Computed values

Nb6Mo5Cu in #71 was studied in r²SCAN, where its optical reflectivity R at 450 nm equals 58 %, its optical reflectivity R at 550 nm equals 63 %, its optical reflectivity R at 633 nm equals 67 % and its optical reflectivity R at 650 nm equals 67 %. Pd5Cu2Ga in #55 was studied in r²SCAN, where its optical reflectivity R at 450 nm equals 55 %, its optical reflectivity R at 550 nm equals 58 %, its optical reflectivity R at 633 nm equals 62 % and its optical reflectivity R at 650 nm equals 63 %. RhPt5B3 in #12 was studied in r²SCAN, where its optical reflectivity R at 450 nm equals 40 %, its optical reflectivity R at 550 nm equals 47 %, its optical reflectivity R at 633 nm equals 51 % and its optical reflectivity R at 650 nm equals 52 %. TiVC2 in #194 was studied in r²SCAN, where its optical reflectivity R at 450 nm equals 44 %, its optical reflectivity R at 550 nm equals 54 %, its optical reflectivity R at 633 nm equals 59 % and its optical reflectivity R at 650 nm equals 59 %. Within r²SCAN, TaIrAl in #107 is found to have an optical reflectivity R at 450 nm of 46 %, an optical reflectivity R at 550 nm of 49 %, an optical reflectivity R at 633 nm of 49 % and an optical reflectivity R at 650 nm of 48 %. Within r²SCAN+rVV10, BiZr4Te3 in #59 is found to have an optical reflectivity R at 450 nm of 43 %, an optical reflectivity R at 550 nm of 47 %, an optical reflectivity R at 633 nm of 48 % and an optical reflectivity R at 650 nm of 48 %. Within r²SCAN, VMo14Cr in P4/mmm is found to have an optical reflectivity R at 450 nm of 58 %, an optical reflectivity R at 550 nm of 60 %, an optical reflectivity R at 633 nm of 61 % and an optical reflectivity R at 650 nm of 61 %. Within r²SCAN, ordered CaIn4.5Ga0.5 in #123 is found to have an optical reflectivity R at 450 nm of 83 %, an optical reflectivity R at 550 nm of 86 %, an optical reflectivity R at 633 nm of 87 % and an optical reflectivity R at 650 nm of 87 %. IrPd2Zn8 in #71 was studied in r²SCAN, where its optical reflectivity R at 450 nm equals 48 %, its optical reflectivity R at 550 nm equals 56 %, its optical reflectivity R at 633 nm equals 59 % and its optical reflectivity R at 650 nm equals 59 %. Within r²SCAN, BaAg6Sn6 in #71 is found to have an optical reflectivity R at 450 nm of 65 %, an optical reflectivity R at 550 nm of 68 %, an optical reflectivity R at 633 nm of 68 % and an optical reflectivity R at 650 nm of 69 %. Within r²SCAN, Ag9In2Bi in #123 is found to have an optical reflectivity R at 450 nm of 69 %, an optical reflectivity R at 550 nm of 72 %, an optical reflectivity R at 633 nm of 79 % and an optical reflectivity R at 650 nm of 81 %. Within r²SCAN, CaGa2Al2 in #139 is found to have an optical reflectivity R at 450 nm of 57 %, an optical reflectivity R at 550 nm of 61 %, an optical reflectivity R at 633 nm of 53 % and an optical reflectivity R at 650 nm of 51 %. Mg2Pt2Al in #15 was studied in r²SCAN, where its optical reflectivity R at 450 nm equals 47 %, its optical reflectivity R at 550 nm equals 58 %, its optical reflectivity R at 633 nm equals 58 % and its optical reflectivity R at 650 nm equals 58 %. Within r²SCAN, La3Ni8Zn in R3m is found to have an optical reflectivity R at 450 nm of 53 %, an optical reflectivity R at 550 nm of 56 %, an optical reflectivity R at 633 nm of 55 % and an optical reflectivity R at 650 nm of 55 %. Within r²SCAN, LaAu4 in #139 is found to have an optical reflectivity R at 450 nm of 41 %, an optical reflectivity R at 550 nm of 60 %, an optical reflectivity R at 633 nm of 69 % and an optical reflectivity R at 650 nm of 69 %. Within r²SCAN, YSc2Pd9 in #123 is found to have an optical reflectivity R at 450 nm of 66 %, an optical reflectivity R at 550 nm of 57 %, an optical reflectivity R at 633 nm of 50 % and an optical reflectivity R at 650 nm of 48 %. Ba3PdPt in #12 was studied in r²SCAN, where its optical reflectivity R at 450 nm equals 34 %, its optical reflectivity R at 550 nm equals 37 %, its optical reflectivity R at 633 nm equals 37 % and its optical reflectivity R at 650 nm equals 38 %. AgNb3S6 in #193 was studied in r²SCAN, where its optical reflectivity R at 450 nm equals 41 %, its optical reflectivity R at 550 nm equals 34 %, its optical reflectivity R at 633 nm equals 28 % and its optical reflectivity R at 650 nm equals 28 %. Within r²SCAN, MgIr4Zn2Ge in #123 is found to have an optical reflectivity R at 450 nm of 48 %, an optical reflectivity R at 550 nm of 46 %, an optical reflectivity R at 633 nm of 44 % and an optical reflectivity R at 650 nm of 44 %. Within r²SCAN, Y6As3PSe2 in #12 is found to have an optical reflectivity R at 450 nm of 32 %, an optical reflectivity R at 550 nm of 26 %, an optical reflectivity R at 633 nm of 24 % and an optical reflectivity R at 650 nm of 23 %. zircon-type EuCrO4 was studied in r²SCAN, where its optical reflectivity R at 450 nm equals 16 %, its optical reflectivity R at 550 nm equals 15 %, its optical reflectivity R at 633 nm equals 13 % and its optical reflectivity R at 650 nm equals 13 %. Within r²SCAN, CaAu10Zn2 in #69 is found to have an optical reflectivity R at 450 nm of 56 %, an optical reflectivity R at 550 nm of 71 %, an optical reflectivity R at 633 nm of 77 % and an optical reflectivity R at 650 nm of 78 %. Within r²SCAN, Co2RhIr2 in #164 is found to have an optical reflectivity R at 450 nm of 70 %, an optical reflectivity R at 550 nm of 73 %, an optical reflectivity R at 633 nm of 76 % and an optical reflectivity R at 650 nm of 77 %. CaLa2Mg in #71 was studied in r²SCAN, where its optical reflectivity R at 450 nm equals 65 %, its optical reflectivity R at 550 nm equals 67 %, its optical reflectivity R at 633 nm equals 67 % and its optical reflectivity R at 650 nm equals 67 %.